{"compound": "gaseous SnBrI", "system": "name: bromoiodotin", "method": "r2SCAN-D4//ωB97X-D3(BJ)", "remark": "not checked against measurements", "VIE [eV]": 9.04, "adiabatic ionisation potential (AIP) [eV]": 8.96, "adiabatic electron affinity E_ea [eV]": 1.86}
{"compound": "gaseous ZrOBr", "system": "name: bromooxozirconium", "method": "r2SCAN-D4//ωB97X-D3(BJ)", "remark": "not checked against measurements", "VIE [eV]": 7.22, "adiabatic ionisation potential (AIP) [eV]": 7.16, "vertical electron affinity EA_v [eV]": 1.41, "adiabatic electron affinity E_ea [eV]": 1.50, "first VDE of the corresponding monoanion [eV]": 1.53}
{"compound": "gaseous AlBr3(SMe2)", "system": "name: tribromo(dimethyl sulfide)aluminium", "method": "CCSD(T)//ωB97X-D3(BJ)", "remark": "not checked against measurements", "VIE [eV]": 10.11, "adiabatic ionisation potential (AIP) [eV]": 9.51, "EA_ad (anion is a loosely bound fragment complex) [eV]": 1.27, "vertical photodetachment energy of the anion (loosely associated fragments) [eV]": 5.00}
{"compound": "gaseous HfF(NMe2)", "system": "name: (dimethylamido)fluorohafnium", "method": "r2SCAN-D4//ωB97X-D3(BJ)", "remark": "not checked against measurements", "VIE [eV]": 6.39, "adiabatic ionisation potential (AIP) [eV]": 6.09, "vertical electron affinity EA_v [eV]": 0.56, "adiabatic electron affinity E_ea [eV]": 0.62, "first VDE of the corresponding monoanion [eV]": 0.57}
{"compound": "gaseous AlH3(NH3)", "system": "name: amminetrihydridoaluminium", "method": "B2GP-PLYP-D3(BJ)//ωB97X-D3(BJ)", "remark": "not checked against measurements", "VIE [eV]": 9.99, "adiabatic ionisation potential (AIP) [eV]": 8.85}
{"compound": "gaseous CoCl2(OH)", "system": "name: dichloro(hydroxo)cobalt", "method": "CCSD(T)//ωB97X-D3(BJ)", "remark": "not checked against measurements", "VIE [eV]": 11.07, "adiabatic ionisation potential (AIP) for forming the rearranged cation [eV]": 10.70, "vertical electron affinity EA_v [eV]": 3.51, "adiabatic electron affinity E_ea [eV]": 3.79}
{"compound": "gaseous MoCl2(OEt)", "system": "name: dichloro(ethoxo)molybdenum", "method": "r2SCAN-D4//ωB97X-D3(BJ)", "remark": "not checked against measurements", "VIE [eV]": 8.23, "adiabatic ionisation potential (AIP) [eV]": 7.68, "vertical electron affinity EA_v [eV]": 0.77, "adiabatic electron affinity E_ea [eV]": 1.57, "first VDE of the corresponding monoanion [eV]": 2.51}
{"compound": "gaseous W(NH3)", "system": "name: amminetungsten", "method": "r2SCAN-D4//ωB97X-D3(BJ)", "remark": "not checked against measurements", "VIE [eV]": 5.65, "adiabatic ionisation potential (AIP) [eV]": 5.66, "EA_ad (anion is a loosely bound fragment complex) [eV]": 0.31, "vertical photodetachment energy of the anion (loosely associated fragments) [eV]": 0.85}
{"compound": "gaseous ScCl2(NCO)", "system": "name: dichloro(isocyanato)scandium", "method": "PBE0-D3(BJ)//ωB97X-D3(BJ)", "remark": "not checked against measurements", "VIE [eV]": 10.75, "adiabatic ionisation potential (AIP) [eV]": 10.53, "vertical electron affinity EA_v [eV]": 1.61, "adiabatic electron affinity E_ea [eV]": 1.87, "first VDE of the corresponding monoanion [eV]": 2.23}
{"compound": "gaseous RhMe(CO)2", "system": "name: dicarbonyl(methyl)rhodium", "method": "ωB97M-V//ωB97X-D3(BJ)", "remark": "not checked against measurements", "VIE [eV]": 8.35, "adiabatic ionisation potential (AIP) [eV]": 7.69, "vertical electron affinity EA_v [eV]": 0.83, "adiabatic electron affinity E_ea [eV]": 1.22, "first VDE of the corresponding monoanion [eV]": 1.68}
{"compound": "gaseous CHCl=CHCl", "system": "name: (Z)-1,2-dichloroethylene", "method": "ωB97M-V//ωB97X-D3(BJ)", "VIE [eV]": 9.66}
{"compound": "gaseous C2F5CH=CH2", "system": "name: 3,3,4,4,4-pentafluoro-1-butene", "method": "PBE0-D3(BJ)//ωB97X-D3(BJ)", "VIE [eV]": 11.15, "adiabatic ionisation potential (AIP) [eV]": 10.71}